Calculated properties

O3-NaCrO2 in R-3m by PBEsol (remark: not the ground state) → lowest optical phonon at the zone centre (negative if imaginary) 186.6 cm⁻¹